Computed values

Task: estimate the HSE06 result for FePt2Au(11-20) [R-3m, rhombohedral] (film thickness 4.1 Å).
Answer: calculated band gap 0.00 eV

Task: estimate the r2SCAN+D3(BJ) result for V2AlN(11-20) [P63/mmc, hexagonal] (film thickness 5.7 Å).
Answer: work function 3.81 eV

Q: What does BEEF-vdW give for a (110)-oriented film of Hf2Au3Cu (about 7 Å thick, with silver in place of the outermost gold)?
A: The work function is 4.62 eV.

Q: What does PBEsol+DMFT give for phosphorus substituting for antimony in CuSbF6 [Fm-3m, cubic] (1 out of 4)?
A: The largest lasting moment of a d shell in the paramagnet is 0.930 μB and the largest instantaneous moment of a d shell is 0.997 μB.

Task: estimate the r²SCAN result for FeCo3Ga2 [P4/mmm, tetragonal] (remark: doubtful: the cells may be in different spin or electronic states, so their differences needn't come from the stated change).
Answer: net moment 0.85 μB/atom

Task: estimate the r²SCAN result for K2Cu3Se4O12 [P-1, triclinic].
Answer: lattice constant a 5.432 Å, lattice constant b 7.244 Å and lattice constant c 8.378 Å

Q: What does MACE-MPA-0 (machine-learned potential) give for Zr4IrRhCo2 [Amm2]?
A: The volume is 17.6 Å³/atom.

Task: estimate the r²SCAN result for Fe3Pd5 [Cmmm, orthorhombic].
Answer: density of states within about 0.4 eV of the Fermi level 0.692 states/eV per atom, spin polarisation near the Fermi level -62.39 % and largest spin moment on one atom 3.450 μB

Task: estimate the v2-sregTM result for Pt2In3(0001) [P-3m1, trigonal] (film thickness 16.6 Å).
Answer: density of states within about 0.2 eV of the Fermi level 0.256 states/eV per atom

Task: estimate the PBEsol result for Ta3NbIr8 [P1, triclinic].
Answer: volume 15.1 Å³/atom

Task: estimate the r²SCAN result for Y2Ge3N4O3(100) [P-421m, tetragonal] (film thickness 11.7 Å).
Answer: ionization energy 5.52 eV

Q: What does PBEsol+DMFT give for the (100) surface of Ti6IrCo [I4/mmm] (6.4 Å film)?
A: The largest lasting moment of a d shell in the paramagnet is 0.425 μB, the largest instantaneous moment of a d shell is 1.753 μB and the mass enhancement of the quasiparticles is 1.307.

Q: What does PBEsol give for Hf4AuGaN2 [P-6m2, hexagonal]?
A: The elastic constant C33 is 305.8 GPa, the elastic constant C44 is 102.5 GPa, the Poisson's ratio (Hill average) is 0.272, the longitudinal speed of sound in a polycrystal is 4.752 km/s, the transverse speed of sound in a polycrystal is 2.661 km/s and the elastic Debye temperature is 354.8 K.

Q: What does LDA give for PtPd8Zn2(100) [C2/m, monoclinic] (film thickness 13.4 Å)?
A: The work function is 4.81 eV.

Task: estimate the r²SCAN result for Cs2PbCl2At2 [I4/mmm, tetragonal].
Answer: lattice constant a 5.732 Å and lattice constant c 19.48 Å

Q: What does PBEsol give for the neutral indium vacancy in Rb2TlInO4 [P2/m, monoclinic] (32 atoms per supercell)?
A: The net spin moment of the cell is 3 μB and the largest spin moment on one atom is 0.273 μB.

Task: estimate the r2SCAN+rVV10 result for the (100) surface of ScZrSi [P4/nmm] (12.0 Å film).
Answer: density of states within about 0.2 eV of the Fermi level 0.873 states/eV per atom

Q: What does HSE12s give for the (11-20) surface of LiCl [P63/mmc] (10.6 Å film)?
A: The electron affinity is 1.54 eV.

Q: What does PBEsol give for ruthenium substituting for silver in delafossite AgAlO2 [R-3m, rhombohedral] (1 out of 7)?
A: The net spin moment of the cell is 3 μB.

Q: What does r²SCAN give for the neutral selenium vacancy (3-fold site) in Ta2SnSe4 [Cm, monoclinic] (35-atom supercell, referenced to the pure elements)?
A: The defect formation energy is 2.31 eV.

Task: estimate the HSE06 result for LaSc2Ga4(100) [Immm, orthorhombic] (film thickness 6.1 Å).
Answer: calculated band gap 0.00 eV

Q: What does HSE12 give for FeBi2(101) [I4/mcm, tetragonal] (film thickness 6.5 Å)?
A: The calculated band gap is 0.00 eV.

Q: What does MVS give for AuAgIn(110) [I4mm, tetragonal] (film thickness 15.2 Å)?
A: The calculated band gap is 0.00 eV.

Task: estimate the PBEsol+DMFT result for MnAl(101) [I41/amd, tetragonal] (film thickness 9.9 Å).
Answer: largest lasting moment of a d shell in the paramagnet 3.490 μB and largest instantaneous moment of a d shell 3.620 μB

Q: What does r2SCAN+SOC give for a neutral Si interstitial in Y3NiIn3Si2 [P31m] (27-atom cell, from the pure elements) (remark: doubtful: it includes the strain energy of another functional's geometry)?
A: The defect formation energy is 2.56 eV.

Task: estimate the r2SCAN+rVV10 result for HfTaSe [P4/nmm, tetragonal] (remark: doubtful: it includes the strain energy of another functional's geometry).
Answer: energy of formation -0.87 eV/atom

Task: estimate the r²SCAN result for BaEuH2Cl2 [Imma, orthorhombic].
Answer: longitudinal speed of sound in a polycrystal 3.760 km/s, transverse speed of sound in a polycrystal 2.128 km/s and elastic Debye temperature 255.0 K

Task: estimate the HSE06 result for the neutral carbon vacancy (site 1 of 2) in V4C3 [Cmmm, orthorhombic] (28 atoms per supercell).
Answer: density of states within about 0.4 eV of the Fermi level 0.448 states/eV per atom

Task: estimate the TASK result for AuO [P21/c, monoclinic].
Answer: calculated widest gap near the Fermi level 0.348 eV and calculated gap between filled and empty levels 0.348 eV

Task: estimate the MACE-MPA-0 (machine-learned potential) result for Ba4BiI5 [Immm, orthorhombic].
Answer: bulk modulus 16 GPa

Task: estimate the LDA result for Ti4VC2N3 [R3m, rhombohedral].
Answer: density of states within about 0.4 eV of the Fermi level 0.405 states/eV per atom

Task: estimate the HSE06 result for Mn2CoAl(110) [P4mm, tetragonal] (film thickness 8.0 Å).
Answer: density of states within about 0.2 eV of the Fermi level 0.343 states/eV per atom, spin polarisation near the Fermi level 7.61 % and largest spin moment on one atom 4.199 μB